Within r²SCAN+U and HSE06, CaLaCrSnO6 (#7) is found to have a maximum longitudinal piezoelectric stress coefficient of 0.12 C/m², a maximum longitudinal piezoelectric strain coefficient of 1.0 pC/N, a maximum shear piezoelectric coefficient d of 1.5 pC/N, a magnitude of dh of 0.4 pC/N, a piezoelectric voltage constant g33 maximized over crystal orientation of 6.7 mV m/N and a maximum thickness-mode electromechanical coupling coefficient k_t² of 0.0 %.
Within r²SCAN+rVV10 and r²SCAN, BaSrSeS (#160) is found to have a maximum longitudinal piezoelectric stress coefficient of 0.06 C/m², a maximum longitudinal piezoelectric strain coefficient of 0.6 pC/N, a maximum shear piezoelectric coefficient d of 1.1 pC/N, a magnitude of dh of 0.4 pC/N, a piezoelectric voltage constant g33 maximized over crystal orientation of 6.5 mV m/N and a maximum thickness-mode electromechanical coupling coefficient k_t² of 0.0 %.
Ba5(BO3)3(CN) (#20) was studied in r2SCAN, where its maximum longitudinal piezoelectric stress coefficient equals 0.11 C/m², its maximum longitudinal piezoelectric strain coefficient equals 2.3 pC/N, its maximum shear piezoelectric coefficient d equals 13.6 pC/N, its magnitude of dh equals 0.0 pC/N, its piezoelectric voltage constant g33 maximized over crystal orientation equals 21.5 mV m/N and its maximum thickness-mode electromechanical coupling coefficient k_t² equals 0.1 %.
ZrTe5 (zirconium pentatelluride) (#8) was studied in r²SCAN+rVV10 and r²SCAN, where its maximum longitudinal piezoelectric stress coefficient equals 2.41 C/m², its maximum longitudinal piezoelectric strain coefficient equals 52.0 pC/N, its maximum shear piezoelectric coefficient d equals 120 pC/N, its magnitude of dh equals 18.7 pC/N, its piezoelectric voltage constant g33 maximized over crystal orientation equals 86.2 mV m/N and its maximum thickness-mode electromechanical coupling coefficient k_t² equals 6.8 %.
Within r2SCAN, Ba3Pb2(BO3)3Cl (#20) is found to have a maximum longitudinal piezoelectric stress coefficient of 0.07 C/m², a maximum longitudinal piezoelectric strain coefficient of 0.9 pC/N, a maximum shear piezoelectric coefficient d of 5.6 pC/N, a magnitude of dh of 0.0 pC/N, a piezoelectric voltage constant g33 maximized over crystal orientation of 7.1 mV m/N and a maximum thickness-mode electromechanical coupling coefficient k_t² of 0.0 %.
Zn3BeO4 (#31) was studied in r2SCAN, where its maximum longitudinal piezoelectric stress coefficient equals 1.10 C/m², its maximum longitudinal piezoelectric strain coefficient equals 6.8 pC/N, its maximum shear piezoelectric coefficient d equals 10.1 pC/N, its magnitude of dh equals 0.5 pC/N, its piezoelectric voltage constant g33 maximized over crystal orientation equals 74.4 mV m/N and its maximum thickness-mode electromechanical coupling coefficient k_t² equals 5.1 %.
Within r²SCAN+rVV10 and r²SCAN, K3MoO(SH)S3 (#31) is found to have a maximum longitudinal piezoelectric stress coefficient of 0.11 C/m², a maximum longitudinal piezoelectric strain coefficient of 3.1 pC/N, a maximum shear piezoelectric coefficient d of 6.0 pC/N, a magnitude of dh of 3.0 pC/N, a piezoelectric voltage constant g33 maximized over crystal orientation of 58.3 mV m/N and a maximum thickness-mode electromechanical coupling coefficient k_t² of 0.5 %.
Within r²SCAN+rVV10 and r²SCAN, Ba2YGaS5 (#36) is found to have a maximum longitudinal piezoelectric stress coefficient of 0.13 C/m², a maximum longitudinal piezoelectric strain coefficient of 6.9 pC/N, a maximum shear piezoelectric coefficient d of 12.7 pC/N, a magnitude of dh of 1.9 pC/N, a piezoelectric voltage constant g33 maximized over crystal orientation of 65.5 mV m/N and a maximum thickness-mode electromechanical coupling coefficient k_t² of 0.2 %.
GdY3O6 (#5) was studied in r²SCAN and HSE06, where its maximum longitudinal piezoelectric stress coefficient equals 0.04 C/m², its maximum longitudinal piezoelectric strain coefficient equals 0.2 pC/N, its maximum shear piezoelectric coefficient d equals 0.2 pC/N, its magnitude of dh equals 0.2 pC/N, its piezoelectric voltage constant g33 maximized over crystal orientation equals 1.5 mV m/N and its maximum thickness-mode electromechanical coupling coefficient k_t² equals 0.0 %.
Within r²SCAN+rVV10 and HSE06, SrBi5O9 (P1) is found to have a maximum longitudinal piezoelectric stress coefficient of 2.56 C/m², a magnitude of dh of 25.7 pC/N, a piezoelectric voltage constant g33 maximized over crystal orientation of 81.7 mV m/N and a maximum thickness-mode electromechanical coupling coefficient k_t² of 12.8 %.
SrAg2GeSe2S2 (#5) was studied in r2SCAN, where its maximum longitudinal piezoelectric stress coefficient equals 0.56 C/m², its maximum longitudinal piezoelectric strain coefficient equals 17.9 pC/N, its maximum shear piezoelectric coefficient d equals 37.0 pC/N, its magnitude of dh equals 6.8 pC/N, its piezoelectric voltage constant g33 maximized over crystal orientation equals 112 mV m/N and its maximum thickness-mode electromechanical coupling coefficient k_t² equals 3.0 %.
SrWN3 (P1) was studied in r2SCAN, where its maximum longitudinal piezoelectric stress coefficient equals 1.79 C/m², its maximum longitudinal piezoelectric strain coefficient equals 18.6 pC/N, its maximum shear piezoelectric coefficient d equals 29.7 pC/N, its magnitude of dh equals 10.3 pC/N, its piezoelectric voltage constant g33 maximized over crystal orientation equals 125 mV m/N and its maximum thickness-mode electromechanical coupling coefficient k_t² equals 14.9 %.
Within r²SCAN+U and HSE06, Be3Mn4Si3O12S (#218) is found to have a maximum longitudinal piezoelectric stress coefficient of 0.20 C/m², a maximum longitudinal piezoelectric strain coefficient of 1.8 pC/N, a maximum shear piezoelectric coefficient d of 3.1 pC/N, a magnitude of dh of 0.0 pC/N, a piezoelectric voltage constant g33 maximized over crystal orientation of 30.4 mV m/N and a maximum thickness-mode electromechanical coupling coefficient k_t² of 0.3 %.
Mg2GeSiN4 (Pmn21) was studied in r2SCAN, where its maximum longitudinal piezoelectric stress coefficient equals 1.30 C/m², its maximum longitudinal piezoelectric strain coefficient equals 5.7 pC/N, its maximum shear piezoelectric coefficient d equals 7.9 pC/N, its magnitude of dh equals 0.4 pC/N, its piezoelectric voltage constant g33 maximized over crystal orientation equals 62.5 mV m/N and its maximum thickness-mode electromechanical coupling coefficient k_t² equals 6.1 %.
Within r2SCAN, CuGaGeS4 (#82) is found to have a maximum longitudinal piezoelectric stress coefficient of 0.14 C/m², a maximum longitudinal piezoelectric strain coefficient of 1.5 pC/N, a maximum shear piezoelectric coefficient d of 2.7 pC/N, a magnitude of dh of 0.0 pC/N, a piezoelectric voltage constant g33 maximized over crystal orientation of 17.9 mV m/N and a maximum thickness-mode electromechanical coupling coefficient k_t² of 0.2 %.
Gd3OsO7 (#38) was studied in r²SCAN and HSE06, where its maximum longitudinal piezoelectric stress coefficient equals 4.69 C/m², its maximum longitudinal piezoelectric strain coefficient equals 60.1 pC/N, its maximum shear piezoelectric coefficient d equals 58.3 pC/N, its magnitude of dh equals 36.9 pC/N, its piezoelectric voltage constant g33 maximized over crystal orientation equals 88.5 mV m/N and its maximum thickness-mode electromechanical coupling coefficient k_t² equals 34.2 %.
Within r2SCAN, TaMnRuSn (F-43m) is found to have a maximum longitudinal piezoelectric stress coefficient of 0.58 C/m², a maximum longitudinal piezoelectric strain coefficient of 2.2 pC/N, a maximum shear piezoelectric coefficient d of 3.9 pC/N, a magnitude of dh of 0.0 pC/N, a piezoelectric voltage constant g33 maximized over crystal orientation of 4.2 mV m/N and a maximum thickness-mode electromechanical coupling coefficient k_t² of 0.2 %.
In2AlAsSe3 (#8) was studied in r²SCAN+rVV10 and r²SCAN, where its maximum longitudinal piezoelectric stress coefficient equals 0.32 C/m², its maximum longitudinal piezoelectric strain coefficient equals 6.6 pC/N, its maximum shear piezoelectric coefficient d equals 13.4 pC/N, its magnitude of dh equals 4.7 pC/N, its piezoelectric voltage constant g33 maximized over crystal orientation equals 66.8 mV m/N and its maximum thickness-mode electromechanical coupling coefficient k_t² equals 1.8 %.
CaIn2TiO6 (#146) was studied in r2SCAN, where its maximum longitudinal piezoelectric stress coefficient equals 0.91 C/m², its maximum longitudinal piezoelectric strain coefficient equals 6.3 pC/N, its maximum shear piezoelectric coefficient d equals 13.4 pC/N, its magnitude of dh equals 2.2 pC/N, its piezoelectric voltage constant g33 maximized over crystal orientation equals 39.5 mV m/N and its maximum thickness-mode electromechanical coupling coefficient k_t² equals 1.9 %.
Mn(SO2)2(AsF6)2 (#43) was studied in r²SCAN+U and HSE06, where its maximum longitudinal piezoelectric stress coefficient equals 0.29 C/m² and its maximum thickness-mode electromechanical coupling coefficient k_t² equals 21.0 %.
Lu5Y11O24 (#1) was studied in r2SCAN, where its maximum longitudinal piezoelectric stress coefficient equals 0.07 C/m², its maximum longitudinal piezoelectric strain coefficient equals 0.3 pC/N, its maximum shear piezoelectric coefficient d equals 0.4 pC/N, its magnitude of dh equals 0.2 pC/N, its piezoelectric voltage constant g33 maximized over crystal orientation equals 2.8 mV m/N and its maximum thickness-mode electromechanical coupling coefficient k_t² equals 0.0 %.
Within r²SCAN+U and HSE06, Ga2AlCrO6 (#146) is found to have a maximum longitudinal piezoelectric stress coefficient of 0.62 C/m², a maximum longitudinal piezoelectric strain coefficient of 2.6 pC/N, a maximum shear piezoelectric coefficient d of 5.0 pC/N, a magnitude of dh of 0.6 pC/N, a piezoelectric voltage constant g33 maximized over crystal orientation of 25.4 mV m/N and a maximum thickness-mode electromechanical coupling coefficient k_t² of 0.9 %.
Zn2MnTaO6 (P1) was studied in r²SCAN+U and HSE06, where its maximum longitudinal piezoelectric stress coefficient equals 1.01 C/m², its maximum longitudinal piezoelectric strain coefficient equals 7.4 pC/N, its maximum shear piezoelectric coefficient d equals 12.2 pC/N, its magnitude of dh equals 1.2 pC/N, its piezoelectric voltage constant g33 maximized over crystal orientation equals 23.4 mV m/N and its maximum thickness-mode electromechanical coupling coefficient k_t² equals 1.3 %.
Within r2SCAN, Zn4OS3 (P-43m) is found to have a maximum longitudinal piezoelectric stress coefficient of 0.31 C/m², a maximum longitudinal piezoelectric strain coefficient of 3.1 pC/N, a maximum shear piezoelectric coefficient d of 5.3 pC/N, a magnitude of dh of 0.0 pC/N, a piezoelectric voltage constant g33 maximized over crystal orientation of 36.2 mV m/N and a maximum thickness-mode electromechanical coupling coefficient k_t² of 0.7 %.